Simulation summary

Calculations on CaGe3Te4 (R3m) with r2SCAN+rVV10 yield a largest principal effective mass of holes of 0.77 mₑ, a splitting between the top two valence bands at the VBM of 0.79 eV, a minimum CB to CB+1 separation ΔE_min around the CBM of 0.00 eV, a minimum splitting between the top two valence bands near the VBM of 0.09 eV and a maximum electron or hole effective mass over all directions of 0.77 mₑ.

Calculations on LiMn2CuAs2 (Ibam) with r2SCAN yield a largest principal effective mass of holes of 7.11 mₑ, a splitting between the top two valence bands at the VBM of 0.03 eV, a minimum CB to CB+1 separation ΔE_min around the CBM of 0.00 eV, a minimum splitting between the top two valence bands near the VBM of 0.00 eV, a magnitude of the exchange splitting of the conduction band edge of 0.00 eV and an energy separation between the VBM and the opposite-spin valence band edge of 0.00 eV.

With r2SCAN+rVV10, we obtain for In3Te4I (Cm) a largest principal effective mass of holes of 10.04 mₑ, a splitting between the top two valence bands at the VBM of 1.20 eV, a minimum CB to CB+1 separation ΔE_min around the CBM of 0.60 eV and a minimum splitting between the top two valence bands near the VBM of 0.65 eV.

With r2SCAN, we obtain for CsHgI6Sc (P2/m, No. 10) a largest principal effective mass of holes of 9.64 mₑ, a density of states effective mass of holes mdh of 1.87 mₑ, a splitting between the top two valence bands at the VBM of 0.21 eV and a minimum splitting between the top two valence bands near the VBM of 0.00 eV.

Calculations on P2Se6Zn2 (C2/m, No. 12) with r2SCAN yield a largest principal effective mass of holes of 3.31 mₑ, a splitting between the top two valence bands at the VBM of 0.64 eV, a minimum CB to CB+1 separation ΔE_min around the CBM of 0.34 eV, a minimum splitting between the top two valence bands near the VBM of 0.36 eV and a r²SCAN mean in-plane hole mass of 0.44 mₑ.

Calculations on GeMg3Se4 (R3m, No. 160) with r2SCAN+rVV10 yield a largest principal effective mass of holes of 0.05 mₑ, a splitting between the top two valence bands at the VBM of 2.80 eV, a minimum CB to CB+1 separation ΔE_min around the CBM of 0.00 eV, a minimum splitting between the top two valence bands near the VBM of 2.70 eV, a magnitude of the exchange splitting of the conduction band edge of 0.00 eV and an energy separation between the VBM and the opposite-spin valence band edge of 0.00 eV.

With r2SCAN+rVV10, we obtain for 2H-LiNbS2 (P6_3/mmc, No. 194) a largest principal effective mass of holes of 0.63 mₑ, a splitting between the top two valence bands at the VBM of 1.01 eV, a minimum CB to CB+1 separation ΔE_min around the CBM of 0.48 eV and a minimum splitting between the top two valence bands near the VBM of 0.67 eV.

With r2SCAN+rVV10, we obtain for BrIPd (Pc, No. 7) a largest principal effective mass of holes of 3.46 mₑ, a density of states effective mass of holes mdh of 1.31 mₑ, a splitting between the top two valence bands at the VBM of 0.25 eV and a minimum splitting between the top two valence bands near the VBM of 0.04 eV.

With r2SCAN+rVV10, we obtain for AsCsHg2I2 (P-4m2, No. 115) a largest principal effective mass of holes of 1.14 mₑ, a splitting between the top two valence bands at the VBM of 0.49 eV, a minimum CB to CB+1 separation ΔE_min around the CBM of 1.64 eV, a minimum splitting between the top two valence bands near the VBM of 0.04 eV, a magnitude of the exchange splitting of the conduction band edge of 0.00 eV and an energy separation between the VBM and the opposite-spin valence band edge of 0.00 eV.

Calculations on Br2PdRb4 (I-42d, No. 122) with r2SCAN+rVV10 yield a largest principal effective mass of holes of 3.497 mₑ, a splitting between the top two valence bands at the VBM of 0.69 eV, a maximum electron or hole effective mass over all directions of 3.50 mₑ and a larger of the electron and hole density-of-states effective masses of 4.87 mₑ.

With r2SCAN, we obtain for HfO3Pb (Ima2, No. 46) a largest principal effective mass of holes of 1.39 mₑ, a splitting between the top two valence bands at the VBM of 0.43 eV, a minimum CB to CB+1 separation ΔE_min around the CBM of 1.08 eV, a minimum splitting between the top two valence bands near the VBM of 0.09 eV, a magnitude of the exchange splitting of the conduction band edge of 0.00 eV and an energy separation between the VBM and the opposite-spin valence band edge of 0.00 eV.

Calculations on AgAuBr2Cl2 (C2/c) with r2SCAN yield a largest principal effective mass of holes of 10.1 mₑ, a splitting between the top two valence bands at the VBM of 0.34 eV, a minimum CB to CB+1 separation ΔE_min around the CBM of 0.30 eV, a minimum splitting between the top two valence bands near the VBM of 0.02 eV and a r²SCAN mean in-plane hole mass of 2.57 mₑ.

Calculations on ZnGeAs2 (Pna21) with r2SCAN+rVV10 yield a largest principal effective mass of holes of 0.81 mₑ, a splitting between the top two valence bands at the VBM of 0.06 eV, a minimum CB to CB+1 separation ΔE_min around the CBM of 0.07 eV and a minimum splitting between the top two valence bands near the VBM of 0.00 eV. Experimentally, ZnGeAs2 (chalcopyrite, I-42d) has a hole mass of 0.4 m_e.

With r2SCAN+rVV10, we obtain for Bi2Co2NbSc (I-42d, No. 122) a largest principal effective mass of holes of 3.80 mₑ, a splitting between the top two valence bands at the VBM of 0.00 eV, a minimum CB to CB+1 separation ΔE_min around the CBM of 0.00 eV, a minimum splitting between the top two valence bands near the VBM of 0.00 eV, a heavier-carrier mean m* of 1.89 mₑ and a contrast between electron and hole directions of 1.9.

Calculations on otavite (CCdO3) (R-3c, No. 167) with r2SCAN yield a largest principal effective mass of holes of 3.41 mₑ, a splitting between the top two valence bands at the VBM of 0.79 eV, a min[E_CB2(k) − E_CB1(k)] for k near the CBM of 1.38 eV and a minimum splitting between the top two valence bands near the VBM of 0.31 eV.

With r2SCAN+rVV10, we obtain for AgMgInTe3 (Cm) a largest principal effective mass of holes of 32.32 mₑ, a splitting between the top two valence bands at the VBM of 1.13 eV, a minimum CB to CB+1 separation ΔE_min around the CBM of 1.66 eV and a minimum splitting between the top two valence bands near the VBM of 0.27 eV.

Calculations on AgAuBr2 (C2/m) with r2SCAN yield a largest principal effective mass of holes of 2.88 mₑ, a splitting between the top two valence bands at the VBM of 0.34 eV, a minimum CB to CB+1 separation ΔE_min around the CBM of 1.45 eV, a minimum splitting between the top two valence bands near the VBM of 0.24 eV and a r²SCAN mean in-plane hole mass of 0.78 mₑ.

With r2SCAN+rVV10, we obtain for BiBr (C2/m, No. 12) a largest principal effective mass of holes of 1.00 mₑ, a splitting between the top two valence bands at the VBM of 0.26 eV, a minimum CB to CB+1 separation ΔE_min around the CBM of 0.24 eV and a minimum splitting between the top two valence bands near the VBM of 0.16 eV.

Calculations on CoLa2MnO6 (C2/m, No. 12) with r2SCAN yield a largest principal effective mass of holes of 9.90 mₑ, a splitting between the top two valence bands at the VBM of 0.51 eV, a minimum CB to CB+1 separation ΔE_min around the CBM of 0.83 eV and a minimum splitting between the top two valence bands near the VBM of 0.16 eV.

Calculations on YThS4Br (Pmm2) with r2SCAN yield a largest principal effective mass of holes of 21.51 mₑ, a splitting between the top two valence bands at the VBM of 0.83 eV, a minimum CB to CB+1 separation ΔE_min around the CBM of 0.26 eV, a minimum splitting between the top two valence bands near the VBM of 0.61 eV, a r2SCAN electron effective mass along the lightest in-plane direction of 0.25 mₑ and a r2SCAN electron m* along the heaviest in-plane direction divided by that along the lightest in-plane direction of 64.9.

With r2SCAN, we obtain for B2InO6Tl (R-3, No. 148) a largest principal effective mass of holes of 3.16 mₑ, a splitting between the top two valence bands at the VBM of 0.66 eV, a min[E_CB2(k) − E_CB1(k)] for k near the CBM of 3.87 eV and a minimum splitting between the top two valence bands near the VBM of 0.32 eV.

Calculations on sulvanite Cu3NbS4 (P-43m, No. 215) with r2SCAN+rVV10 yield a largest principal effective mass of holes of 0.95 mₑ, a splitting between the top two valence bands at the VBM of 0.00 eV, a minimum CB to CB+1 separation ΔE_min around the CBM of 0.53 eV and a min[E_VB1(k) − E_VB2(k)] for the top two valence bands near the VBM of 0.00 eV.

With r2SCAN+rVV10, we obtain for Ca2InS2Br3 (C2/m) (remark: or more) a largest principal effective mass of holes of 50 mₑ.

Calculations on NaAg3O2 (Ibam) with r2SCAN yield a largest principal effective mass of holes of 5.07 mₑ, a splitting between the top two valence bands at the VBM of 0.07 eV, a minimum CB to CB+1 separation ΔE_min around the CBM of 1.14 eV, a minimum splitting between the top two valence bands near the VBM of 0.03 eV and a heavier-carrier mean m* of 1.10 mₑ.

With r2SCAN, we obtain for CaHI (P4/nmm, No. 129) a largest principal effective mass of holes of 2.22 mₑ, a splitting between the top two valence bands at the VBM of 0.42 eV, a minimum CB to CB+1 separation ΔE_min around the CBM of 0.00 eV, a minimum splitting between the top two valence bands near the VBM of 0.30 eV and a r²SCAN mean in-plane hole mass of 2.22 mₑ.

Calculations on BeN2Zr (P3m1, No. 156) with r2SCAN yield a largest principal effective mass of holes of 1.38 mₑ, a splitting between the top two valence bands at the VBM of 0.00 eV, a minimum CB to CB+1 separation ΔE_min around the CBM of 3.32 eV and a minimum splitting between the top two valence bands near the VBM of 0.00 eV.

With r2SCAN+rVV10, we obtain for I2NbS2 (P-1, No. 2) a largest principal effective mass of holes of 4.97 mₑ, a splitting between the top two valence bands at the VBM of 0.61 eV, a minimum CB to CB+1 separation ΔE_min around the CBM of 0.46 eV, a minimum splitting between the top two valence bands near the VBM of 0.51 eV and an average in-plane hole effective mass of 2.61 mₑ.

Calculations on AsCu2Li4Sb (I-42d, No. 122) with r2SCAN yield a largest principal effective mass of holes of 0.26 mₑ, a splitting between the top two valence bands at the VBM of 0.00 eV, a minimum CB to CB+1 separation ΔE_min around the CBM of 0.00 eV, a minimum splitting between the top two valence bands near the VBM of 0.00 eV, a magnitude of the exchange splitting of the conduction band edge of 0.00 eV and an energy separation between the VBM and the opposite-spin valence band edge of 0.00 eV.

Calculations on β-Ag2HgI4 with r2SCAN+rVV10 yield a largest principal effective mass of holes of 0.91 mₑ, a splitting between the top two valence bands at the VBM of 0.00 eV, a minimum CB to CB+1 separation ΔE_min around the CBM of 2.13 eV, a minimum splitting between the top two valence bands near the VBM of 0.00 eV, a maximum electron or hole effective mass over all directions of 0.91 mₑ and a larger of the electron and hole density-of-states effective masses of 1.77 mₑ.

Calculations on CaBi2Br2 (R-3m) with r2SCAN+rVV10 (remark: or more) yield a largest principal effective mass of holes of 50 mₑ.

With r2SCAN+rVV10, we obtain for HI2La (R3m, No. 160) a largest principal effective mass of holes of 2.14 mₑ, a splitting between the top two valence bands at the VBM of 0.40 eV, a minimum CB to CB+1 separation ΔE_min around the CBM of 0.33 eV, a minimum splitting between the top two valence bands near the VBM of 0.30 eV, a magnitude of the exchange splitting of the conduction band edge of 0.00 eV and an energy separation between the VBM and the opposite-spin valence band edge of 0.00 eV.

With r2SCAN, we obtain for Ca2CdF2MnSb2 (P-4m2, No. 115) (remark: or more) a largest principal effective mass of holes of 50 mₑ.